Simulation summary

Calculations on Cl trapped at a vacancy of Si in Ni2Si (Pnma) (Cl next to 9 Ni, including the vacancy's formation, Cl taken from Cl2 gas, removed Si referred to the pure element) with r²SCAN (remark: not checked against measurements) yield an E$_{sol}$ (no ZPE) of 3.75 eV and a ZPE-corrected solution energy of 3.76 eV.
Calculations on $\mathrm{Pd_{Si}}$ in ruthenium monosilicide (RuSi) (Pm$\bar{3}$m, #221) (chemical potentials bounded by the elemental phases or spontaneous vacancy formation, competing compounds not considered) with r²SCAN (remark: not checked against measurements; may not be converged with the cell's size) yield a defect formation energy of dissolved Pd, Ru-rich chemical potentials, bulk Pd reference of 1.43 eV and a defect formation energy of dissolved Pd, Si-rich chemical potentials, bulk Pd reference of 1.70 eV.
Calculations on $\mathrm{Rh_{Ti}}$ in titanium silicocarbide (Ti$_3$SiC$_2$) (P6$_3$/mmc, #194) (most favorable crystallographically distinct site) with PBEsol on r2SCAN geometries (remark: not checked against measurements) yield a solution energy of Rh relative to bulk Rh and bulk Ti of 2.09 eV.
With r2SCAN+rVV10 on rescaled r2SCAN geometries, we obtain for S at a vacancy trap on the Si sublattice of iridium monosilicide (IrSi) (Pnma, #62) (S coordinated by 6 Ir and 2 Si, vacancy formation energy included, S from H$_2$S releasing H$_2$, removed Si referenced to elemental Si) (remark: not checked against measurements) an E$_{sol}$ (no ZPE) of 1.94 eV and a solution energy including r2SCAN zero-point energy of 1.85 eV.
Calculations on $\mathrm{Ge_{Ru}}$ in Ru$_2$Al$_3$ (I4/mmm, #139) (chemical potentials bounded by the elemental phases or spontaneous vacancy formation, competing compounds not considered) with r²SCAN (remark: not checked against measurements) yield a defect formation energy of dissolved Ge, Ru-rich chemical potentials, bulk Ge reference of 2.49 eV and a defect formation energy of dissolved Ge, Al-rich chemical potentials, bulk Ge reference of 0.57 eV.
Calculations on $\mathrm{Ca_{Mo}}$ in molybdenum phosphide (MoP) (P$\bar{6}$m2, #187) with RPBE on r2SCAN geometries (remark: not checked against measurements) yield a solution energy of Ca relative to bulk Ca and bulk Mo of 1.69 eV.
With HSE06 on r2SCAN geometries, we obtain for interstitially incorporated La in amorphous MgSiO$_3$ (+1 charge state, Fermi level at the middle of the gap, averaged over supercells using the most stable site in each) (remark: not checked against measurements; a learned potential made the glass) a solution energy with a gas-phase La atom as reference of -6.23 eV.
Calculations on $\mathrm{Ir_{Ti}}$ in Ti$_2$CN (I4$_1$/amd, #141) (ordered alloy) with r²SCAN (remark: not checked against measurements) yield a solution energy of Ir relative to bulk Ir and bulk Ti of 5.26 eV.
Calculations on C trapped at a vacancy of W in WSi2 (I4/mmm) (C next to 5 Si, including the vacancy's formation, C taken from diamond, removed W referred to the pure element) with PBEsol on rescaled r2SCAN geometries (remark: not checked against measurements; vacancy energies converge slowly with the cell's size in this crystal) yield an E$_{sol}$ (no ZPE) of 5.92 eV.
With RPBE on r2SCAN geometries, we obtain for $\mathrm{Si_{Mo}}$ in molybdenum monocarbide (MoC) (P$\bar{6}$m2, #187) (remark: not checked against measurements) a solution energy of Si relative to bulk Si and bulk Mo of 3.87 eV.
With RPBE on r2SCAN geometries, we obtain for interstitially incorporated K in amorphous TiN (relaxation started from the biggest holes in the network, averaged over sites) (remark: not checked against measurements; a learned potential made the glass; the glass settled further at some sites; an estimate, as the glass settled further at some sites) an E$_{sol}$ (ref. bulk K) of 3.01 eV.
Calculations on interstitially incorporated Co in amorphous WO$_3$ (+3 charge state, Fermi level at the middle of the gap, averaged over supercells using the most stable site in each) with HSE06 on r2SCAN geometries (remark: not checked against measurements; a learned potential made the glass; the glass settled further in some cells) yield a solution energy with a gas-phase Co atom as reference of -7.09 eV.
Calculations on $\mathrm{Mn_{N}}$ in diniobium nitride (Nb$_2$N) (P$\bar{3}$1m, #162) (lowest-energy inequivalent site, rich limits bounded by the elemental phases or spontaneous vacancy formation, competing compounds not considered) with optB86b-vdW on r2SCAN geometries (remark: not checked against measurements) yield a defect formation energy of dissolved Mn, Nb-rich chemical potentials, bulk Mn reference of 3.23 eV and a defect formation energy of dissolved Mn, N-rich chemical potentials, bulk Mn reference of 6.38 eV.
Calculations on one Ar atom in glassy ZrSiO$_4$ (lowest-energy solute site in one amorphous cell, centred 1.95 Å from the nearest atom of the solute-free host, minimum solute–host separation r(Ar–O) = 2.77 Å) with r2SCAN on r2SCAN+rVV10 geometries (remark: not checked against measurements; a learned potential made the glass; bonds of the glass change) yield an insertion energy (from the gas phase, negative when bound) of 0.62 eV.
With PBEsol on r2SCAN geometries, we obtain for an extra Mn atom in organosilicate glass (SiCOH) with one methyl group to each Si (charge +1, Fermi level at mid-gap, mean over cells' lowest sites) (remark: not checked against measurements; the glass is a bond-switching model) an E$_{sol}$ (ref. bulk Mn) of 3.73 eV and a solution energy with a gas-phase Mn atom as reference of -0.82 eV.
With r2SCAN+rVV10 on rescaled r2SCAN geometries, we obtain for $\mathrm{Br_{i}}$ in tantalum mononitride (TaN) (P$\bar{6}$2m, #189) (lowest-energy site, Br kicks out N and occupies its site, Br coordinated by 5 Ta and 4 N, host N displaced off-lattice, Br referenced to HBr with H$_2$ as by-product) (remark: not checked against measurements; the small cell strains the interstitial, raising its energy) an E$_{sol}$ (no ZPE) of 9.46 eV and a solution energy including r2SCAN zero-point energy of 9.49 eV.
Calculations on $\mathrm{Ti_{Si}}$ in zirconium disilicide (ZrSi$_2$) (Cmcm, #63) (lowest-energy inequivalent site, rich limits bounded by the elemental phases or spontaneous vacancy formation, competing compounds not considered) with PBEsol on r2SCAN geometries (remark: not checked against measurements) yield a defect formation energy of dissolved Ti, Zr-rich chemical potentials, bulk Ti reference of -0.36 eV and a defect formation energy of dissolved Ti, Si-rich chemical potentials, bulk Ti reference of 0.78 eV.
With optB86b-vdW on r2SCAN geometries, we obtain for $\mathrm{Ga_{Mo}}$ in trimolybdenum silicide (Mo$_3$Si) (Pm$\bar{3}$n, #223) (chemical potentials bounded by the elemental phases or spontaneous vacancy formation, competing compounds not considered) (remark: not checked against measurements) a defect formation energy of dissolved Ga, Mo-rich chemical potentials, bulk Ga reference of 1.76 eV and a defect formation energy of dissolved Ga, Si-rich chemical potentials, bulk Ga reference of 1.36 eV.
Calculations on Rh on Al's site in OsAl (Pm-3m) with r²SCAN (remark: not checked against measurements) yield a solution energy of Rh relative to bulk Rh and bulk Al of 2.08 eV.
Calculations on K on Nb's site in NbB2 (P6/mmm) with RPBE on r2SCAN geometries (remark: not checked against measurements) yield a solution energy of K relative to bulk K and bulk Nb of 5.62 eV.
Calculations on an extra Y atom in hydrogenated amorphous silicon carbide (SiC:H) with 42% H (charge +3, Fermi level at mid-gap, mean over cells' lowest sites) with r²SCAN (remark: not checked against measurements; the glass is a bond-switching model; the glass settled further in some cells) yield an E$_{sol}$ (ref. bulk Y) of 4.07 eV and a solution energy with a gas-phase Y atom as reference of -0.05 eV.
Calculations on $\mathrm{Pd_{Nb}}$ in niobium mononitride (NbN) (P$\bar{6}$m2, #187) with r²SCAN (remark: not checked against measurements) yield a solution energy of Pd relative to bulk Pd and bulk Nb of 4.08 eV.
Calculations on S at a vacancy trap on the Al sublattice of Ni$_2$Al$_3$ (P$\bar{3}$m1, #164) (symmetry-distinct Al site of lowest energy, 5 S–Ni and 6 S–Al contacts, vacancy creation included, S via conversion of H$_2$S to H$_2$, elemental Al reservoir) with r²SCAN (remark: not checked against measurements) yield an E$_{sol}$ (no ZPE) of 1.80 eV and a ZPE-corrected solution energy of 1.69 eV.
With RPBE on r2SCAN geometries, we obtain for Bi on Al's site in CuAl2 (I4/mcm) (rich limits set by the pure elements or spontaneous vacancies, ignoring other compounds) (remark: not checked against measurements) a defect formation energy of dissolved Bi, Cu-rich chemical potentials, bulk Bi reference of 1.09 eV and a defect formation energy of dissolved Bi, Al-rich chemical potentials, bulk Bi reference of 1.32 eV.
With HSE06 on r2SCAN geometries, we obtain for interstitially incorporated Ag in amorphous LaAlO$_3$ (-1 charge state, Fermi level at the middle of the gap, averaged over supercells using the most stable site in each) (remark: not checked against measurements; a learned potential made the glass) a solution energy with a gas-phase Ag atom as reference of 1.25 eV.
With DD-PBE0 on r2SCAN geometries, we obtain for an excess Y atom dissolved in P-doped SiO2 glass with P:Si of 1:8 (+3 charge state, Fermi level at the middle of the gap, averaged over supercells using the most stable site in each) (remark: not checked against measurements; the glass is a bond-switching model) a solution energy with a gas-phase Y atom as reference of -6.49 eV.
With r²SCAN, we obtain for an extra Sb atom in amorphous Ta2N (relaxed from the largest voids, mean over sites) (remark: not checked against measurements; a learned potential made the glass; an estimate, as the glass settled further at some sites) an E$_{sol}$ (ref. bulk Sb) of 0.66 eV.
With PBEsol on rescaled r2SCAN geometries, we obtain for C at a vacancy trap on the N sublattice of molybdenum mononitride (MoN) (Pnma, #62) (C coordinated by 6 Mo, vacancy formation energy included, referenced to diamond and elemental N) (remark: not checked against measurements; the defect's cell may have distorted, which slightly raises its energy) an E$_{sol}$ (no ZPE) of 1.27 eV.
Calculations on interstitial Br in NiSi (Pnma) (most stable site, Br takes a site of Si and pushes that atom out, Br next to 6 Ni and 3 Si, one Si atom moved from its own site to a site of Ni, host Ni displaced off the lattice sites, Br taken from Br2 gas) with r²SCAN (remark: not checked against measurements; the small cell strains the interstitial, raising its energy) yield an E$_{sol}$ (no ZPE) of 5.49 eV and a ZPE-corrected solution energy of 5.51 eV.
With r²SCAN, we obtain for Be on Ti's site in Ti2AlN (P63/mmc) (remark: not checked against measurements) a solution energy of Be relative to bulk Be and bulk Ti of 2.79 eV.
Calculations on $\mathrm{Re_{i}}$ in tungsten semicarbide (W$_2$C) (P$\bar{3}$1m, #162) with RPBE on r2SCAN geometries (remark: not checked against measurements) yield a dissolution energy of Re, referenced to bulk Re of 6.13 eV.
With r2SCAN+rVV10 on r2SCAN geometries, we obtain for interstitially incorporated Co in amorphous La$_2$Hf$_2$O$_7$ (+3 charge state, Fermi level at the middle of the gap, averaged over supercells using the most stable site in each) (remark: not checked against measurements; a learned potential made the glass; the glass settled further in some cells) an E$_{sol}$ (ref. bulk Co) of 1.57 eV and a solution energy with a gas-phase Co atom as reference of -3.32 eV.